The band of the antisymmetric C-H stretch of CH3 bonded to O (6 modes per cell) at the reacting site after the step Si-H* + Hf(OMe)4 → Si-Hf(OMe)3* + MeOH on H-saturated Si(100)-2×1 (two H per dimer, one on each Si) (lateral cell size 1.2 nm²) was studied in r2SCAN+rVV10 (remark: the product may have lower forms), where its intensity-weighted band centre (harmonic) equals 3057 1/cm, its anharmonic vibrational frequency in the Morse approximation equals 2923 1/cm and its harmonic frequency with H replaced by D equals 2268 1/cm.
Within rev-vdW-DF2, the band of the umbrella of CH3 bonded to In (2 modes per cell) at the reacting site after the step O-H* + InMe3 → O-InMe2* + CH4 on hydroxylated (-111) face of monoclinic-phase HfO2 with singly coordinated OH at 2.3 nm⁻² and bridging OH at 2.3 nm⁻² (lateral cell size 1.3 nm²) (remark: such values missed their lab check in r2SCAN+rVV10; the product may have lower forms) is found to have an intensity-weighted band centre (harmonic) of 1153 1/cm.
The band of the Si-O stretch of OH bonded to Si (mixed with the Si-O stretch of O bonded to Hf and Si; the higher in wavenumber of 2 such; one mode per cell) at the reacting site after the step O-H* + O-HfI3* → (O)2HfI2* + HI (earlier: HfI4 binds at O-H and loses I as HI) on amorphous SiO2 with 4.1 OH/nm² (lateral cell size 1.5 nm²) was studied in r2SCAN+rVV10 (remark: such values missed their lab check in r2SCAN+rVV10; one small patch, and a learned potential made the glass; the product may have lower forms), where its vibrational frequency in the harmonic approximation equals 1023 1/cm.
The band of the scissor of SiH2 bonded to two O (one mode per cell) at the reacting site after the step O-H* + O-SiH2(NHtBu)* → (O)2SiH2* + tBuNH2 (earlier: SiH2(NHtBu)2 binds at O-H and loses NHtBu as tBuNH2) on amorphous InGaZnO4 with 6.9 OH/nm² (lateral cell size 1.2 nm²) was studied in r2SCAN+rVV10 (remark: such values missed their lab check in r2SCAN+rVV10; one small patch, and a learned potential made the glass; the product may have lower forms), where its vibrational frequency in the harmonic approximation equals 997 1/cm and its harmonic frequency with H replaced by D equals 723 1/cm.
Within r2SCAN meta-GGA, a nitrogen–hydrogen defect pair (N_As–H_i) in zinc-blende gallium monoarsenide (space group F-43m, no. 216) (charge 0, C3v symmetry, local vibrational mode: the 2nd highest of 4, a bend or wag of H across its bond to N, 2-fold degenerate) is found to have a vibrational frequency in the harmonic approximation of 966 1/cm, a harmonic mode frequency ω (64-site supercell, Brillouin zone sampled at one point) of 965 1/cm, a harmonic LVM frequency ω after D-for-H substitution at the defect of 705 1/cm and a harmonic vibrational frequency with the defect's ¹⁴N replaced by ¹⁵N of 964 1/cm.
The band of the umbrella of CH3 bonded to N (one mode per cell) at the reacting site after the step NMe2* → MeN=CH2* + H* (earlier: NMe2 is adsorbed alone) on bare ruthenium (0001) substrate (lateral cell size 1.0 nm²) was studied in rev-vdW-DF2 (remark: such values missed their lab check in r2SCAN+rVV10; the product may have lower forms), where its vibrational frequency in the harmonic approximation equals 1376 1/cm.
Within DFT (PBEsol), the band of the symmetric N-H stretch of weakly hydrogen-bonded NH2 bonded to Si (one mode per cell) at the reacting site after the step N-HfCl3* + N2H4 → N-HfCl2(NHNH2)* + HCl (earlier: HfCl4 binds at N-H and loses Cl as HCl) on β-Si3N4(0001) with 6.0 NH2 and 6.0 NH per nm² (1.5 nm² cell) (remark: such values missed their lab check in r2SCAN+rVV10; the product may have lower forms) is found to have a vibrational frequency in the harmonic approximation of 3397 1/cm.
Within HSE06 hybrid DFT, Al on Ge's site next to N on Ge's site in diamond-cubic Ge (space group Fd-3m) (at the measured lattice, charge -2, Cs symmetry, local vibrational mode: the 2nd highest of 5) (remark: the cell may be too small) is found to have a harmonic mode frequency ω (64-site supercell, Brillouin zone sampled at one point) of 601 1/cm.
A beryllium–hydrogen defect pair (Be_Al–H_i) in w-aluminium nitride (charge 0, C3v symmetry, local vibrational mode: the only one, mainly a stretch of N-H) was studied in r2SCAN meta-GGA, where its vibrational frequency in the harmonic approximation equals 3536 1/cm, its harmonic LVM frequency ω after D-for-H substitution at the defect equals 2572 1/cm and its harmonic LVM frequency for ¹⁵N instead of ¹⁴N at one nitrogen located 1.01 Å from the defect hydrogen equals 3529 1/cm.
The band of the rock of CH3 bonded to Si (mixed with the rock of CH3 bonded to Mo and Si; the lower in wavenumber of 2 such; one mode per cell) at the reacting site before the step Cl* + SiMe3* → SiMe3Cl (earlier: SiMe3Cl dissociates at its bond to Cl) on bare molybdenum (110) substrate (lateral cell size 1.1 nm²) was studied in DFT (PBEsol) (remark: such values missed their lab check in r2SCAN+rVV10), where its vibrational frequency in the harmonic approximation equals 695 1/cm.
The band of the skeletal bend at CH bonded to two C and Ir (mixed with the skeletal bend at Ir bonded to two C and 9 Ir; bend of CH bonded to two C and Ir; the highest in wavenumber of 4 such; 2 modes per cell) at the reacting site after the step RuCp2 → Ru(C5H5)* + C5H5* on Ir(111) surface with a (2×2) overlayer of O in fcc hollows at 0.25 ML coverage (lateral cell size 1.0 nm²) was studied in r2SCAN+rVV10 (remark: such values missed their lab check in r2SCAN+rVV10; the product may have lower forms), where its intensity-weighted band centre (harmonic) equals 784 1/cm.
Within rev-vdW-DF2, the band of the C-C stretch of CH3 bonded to C (one mode per cell) at the reacting site after the step O-SiMe3* + ZnEt2 → O-ZnEt* + SiMe3Et (earlier: SiMe3(NMe2) binds at O-H and loses NMe2 as HNMe2) on hydroxylated α-Al2O3(0001), with 15.3 bridging OH per nm² (1.4 nm² cell) (remark: such values missed their lab check in r2SCAN+rVV10; the product may have lower forms) is found to have a vibrational frequency in the harmonic approximation of 987 1/cm.